According to rev-vdW-DF2, the band of the antisymmetric Hf-Cl stretch of Cl bonded to Hf (one mode per cell) at the reacting site after the step Ge-O-H* + HfCl4 → Ge-O-HfCl3* + HCl (earlier: GeCl4 binds at O-H and loses Cl as HCl, then H2O replaces the grafted group's Cl with OH, releasing HCl (three times)) on SiO<sub>2</sub>(101) (α-cristobalite, 4.9 single silanols/nm²) (A<sub>cell</sub> = 1.6 nm²) (remark: not checked against measurements; the product may have lower forms; less sure, as it couples to atoms that were held) has an infrared intensity I<sub>⊥</sub> (per cell, field perpendicular to the surface plane) of 0.0 km/mol.